Computed values

Crystal & Case & Functional & Result \\
\hline
clean Ge(001)-2×1, strained by −1.5% in its plane & reaction BH3(g) → BH2* + H* (dissociative adsorption) at the two atoms of one dimer (bare Ge and bare Ge), 2.48 nm² cell & r²SCAN+rVV10 & transition-state interatomic distance of the B–Ge bond made in the reaction 2.02 angstrom; transition-state interatomic distance of the H–Ge bond made in the reaction 1.58 angstrom; d(B–H) at the TS (bond cleaved) 1.92 angstrom; ν$_{i}$(TS), lower bound 365 1/cm \\
Cl-covered Si(001)-2×1 & reaction BH3(g) + Cl* → BH2* + HCl(g) (exchange with a surface group; the two bonds swap partners) at a surface Ge atom next to Si, 2.36 nm² cell & r²SCAN+rVV10 & TS bond length of the new B-Ge bond 2.27 angstrom; TS bond length of the new H-Cl bond 1.79 angstrom; TS bond length of the scissile B-H bond 1.50 angstrom; TS bond length of the scissile Ge-Cl bond 2.99 angstrom; lower bound on the magnitude of the unstable-mode frequency at the transition state 884 1/cm \\